First-principles data

NdNi2SbO6 in P63/m by r²SCAN+U+rVV10 => ρ_calc 6.77 g/cm^3, signed distance to the hull of all other phases (positive above) 54 meV atom⁻¹
Be1 C17 Rb2 in P-62m by r²SCAN+rVV10 => formation energy 0.09 eV atom⁻¹
Co1 La12 Ni1 Sb10 Te2 in Pmm2 by r2SCAN => magnetic moment 0.06 μB per atom
H3 Mo2 Re2 in P3m1 by r2SCAN => B0 278 GPa
AlPO4 in I-43m by r2SCAN => theoretical min. direct gap 6.27 eV
Sr3Sc2Si3O12 in Ia-3d by r2SCAN => shear modulus μ 79 GPa, E-modulus 200 GPa
O4 Pa1 Y1 in P4/mmm by r2SCAN => V/N 12.8 Å^3/atom
delta-molybdenum mononitride(30-31) surface in P6_3mc by r2SCAN => surface energy σ 2.48 J/m2
As1 Ni1 O5 V1 in C2/c by a test of r²SCAN+U's magnetic order (no splitting calculated) => HSE06 mean altermagnetic band splitting 0.000 eV
B6 C8 Mg3 in C2/c by diffusion Monte Carlo on cohesion (with LDA's fixed nodes) => diffusion Monte Carlo cohesive energy 6.13 eV atom⁻¹
F1 La1 Se2 in Imma by r²SCAN+rVV10 => formation energy -2.30 eV atom⁻¹
Fr2CsSb in Fm-3m by r²SCAN+rVV10 => formation energy -0.51 eV atom⁻¹
In3 O2 Ti9 in C2/m by PBEsol+DMFT at 600 K with a fixed double counting => share of the density of states projected onto magnetic ions at the poorer gap edge in dynamical mean-field theory (0 if there is no gap or a wide band sets it) 0.00 %
Bi2 Hf2 Si3 in Cmcm by r²SCAN+rVV10 => formation energy -0.36 eV atom⁻¹
As1 Ga2 Ni3(031) surface in Pnma, spin polarisation off by r2SCAN => workfunction 4.50 eV
tetragonal Ba2YCu3O6 in P4/mmm by r2SCAN => magnetic moment 0.00 μB per atom
GaTi2SbO8 in P2/c, (11-1) surface by r2SCAN => surface energy σ 1.29 J/m2
Ca2 Mg1 O3 in Cmcm, spin polarisation off by r2SCAN => formation energy -3.02 eV atom⁻¹
As6 Ge2 Nb1 Ta1 in C2/m by r²SCAN+rVV10 => V/N 20.1 Å^3/atom
Ni7B in P4/mbm by r2SCAN => V/N 9.8 Å^3/atom
Cr3 Ni1 Zr2 in Cmcm by r2SCAN => ρ_calc 6.89 g/cm^3, signed distance to the hull of all other phases (positive above) 128 meV atom⁻¹, E_coh 4.44 eV atom⁻¹, electronic density of states at the Fermi level N(EF) 0.74 per eV per atom
C1 Co1 Ge1 Mn2 in P4/mmm by r2SCAN => maximum atomic magnetic moment μ_max 2.92 μB, saturation magnetisation μ_0M_s 0.00 T, unsigned degree of spin polarisation at EF 0.00 %
Fe4 S2 Se3 Sn1 in P4/nmm by r²SCAN+rVV10 => maximum atomic magnetic moment μ_max 3.06 μB, saturation magnetisation μ_0M_s 0.00 T, unsigned degree of spin polarisation at EF 0.00 %
La2 N1 P1 Se4 in P2_1 by r²SCAN+rVV10 => V/N 23.6 Å^3/atom